Computed values

[r2SCAN+rVV10] hydroxylated (001) surface of monoclinic HfO2 with 7.6 bridging OH groups per nm², band of the bend of OH bonded to two Hf (the 3rd highest in wavenumber of 5 such; 3 modes per cell) at the reacting site before the step O-H* + HfCl4 → O-HfCl3* + HCl, cell covering 1.1 square nanometres (remark: not checked against measurements; less sure, as it couples to atoms that were held): IIR per cell (E ⊥ surface) = 65 km/mol
[RPBE-D3//r2SCAN+rVV10] SiMe3(OH) adsorbed on bare monoclinic ZrO2(-111), 0.75 intact molecules per nm² (remark: not checked against measurements; at best metastable, as a reacted form is lower in r2SCAN+rVV10): ΔE_ads (negative means binding) = -1.43 eV
[r2SCAN+rVV10] α-cristobalite SiO2(101) with 4.9 single silanols per nm², band of the bend of OH bonded to Si (mixed with the Si-O stretch of OH bonded to Si; bend of CH bonded to two C and Hf; one mode per cell) at the reacting site after the step O-H* + HfCp2Me2 → O-Hf(C5H5)2Me* + CH4, 1.6 nm² cell (remark: such values missed their lab check in r2SCAN+rVV10; the product may have lower forms): harmonic vibrational frequency = 918 cm^-1
[r2SCAN+rVV10] ferroelectric o-phase (Pca21) Hf0.5Zr0.5O2 (001) layer between two grounded Ti-terminated TiN (111) contacts, 8 cation planes thick, ordered alloy, rock-salt TiN strained to fit the film, abrupt single-domain model, polarization counted from cubic fluorite, with 1/2 O added and 1/2 H added for each outermost cation at its top interface, polarized toward the top interface, at the interface that the polarization points toward (remark: not checked against measurements; the film reconstructed here): signed distance from the film's outermost cation plane to its outermost oxygen atom (outward positive) = 1.57 angstrom
[r2SCAN+rVV10] (In, P) co-doped anatase TiO2 (1 In_Ti + 1 P_Ti in 16 f.u.), lowest-energy ordering sampled, stress-free Pm structure (remark: not checked against measurements): maximum O displacement from the ideal position = 0.62 angstrom
[LC-ωPBE-D3(BJ)/SMD//B3LYP-D4] edge Si-H bond cleavage of Si(OH)-H by NH2O⁻ in water, on a ten-atom Si cage terminated with H like a (100) face (silicon cluster model), 3 added explicit waters, c(etchant) = 1 mol/L, along the associative path (remark: this method missed its lab check; the change with temperature is unreliable): log10 of the reaction rate per bond in 1/s from the Eyring equation at 80 °C with 1 M etchant = 5.0
[r²SCAN] an extra F atom in amorphous TaC, in one cell, at the highest saddle of the easiest endless path, with nearby atoms Ta 1.97, Ta 2.12, C 2.15 Å away (remark: a learned potential made the glass): atoms-in-molecules (AIM) net charge on the F atom = -0.78 e, approximate partial atomic volume of fluorine = 14.0 Å^3, maximum atomic displacement in the host (occurring for C) = 0.77 angstrom
[rev-vdW-DF2] a bilayer of H-WSTe (S-W-Te from the bottom) on H-WSTe (Te-W-S from the bottom) in AbA AcA stacking, sites lettered from the bottom, anions in capitals (remark: not checked against measurements; sensitive to the choice of valence shells): total energy relative to the AbA BaB configuration = 73.23 meV per unit cell, interlayer gap Δz between the interfacial atomic planes = 3.576 angstrom